MgZrPt2Sb2 (I-42d); r2SCAN + spin-orbit coupling (remark: The undoped crystal's own electrons and holes change the coefficient by 10 μV/K or more up to 10¹⁹ per cm³ at 600 K and up to 10¹⁹ at 900 K, and the second set's often at heavier doping and lower temperature too. Those values hang on the gap, and on giving electrons and holes the same relaxation time. HSE06 gives these bands a gap of 0.46 eV); intrinsic Seebeck coefficient at room temperature with DOS scattering: -274 μV/K; intrinsic Seebeck coefficient at 600 K with DOS scattering: -144 μV/K; intrinsic Seebeck coefficient at 900 K with DOS scattering: -76 μV/K